compound; case; functional; m(F) within the atomic spheres at t = 75.3 fs [μ_B]
H-terminated Si(100)-(2×1) (one H per dimer atom) after addition of 0.8 HF per nm²; recoil ejection of F from the surface, kick along the outward normal to the F atom, which has 1 F-Si bond to the surface and is outermost, 1.18 nm² cell at 0 K, one trajectory after a recoil of 7.33 eV; r2SCAN molecular dynamics; 0.51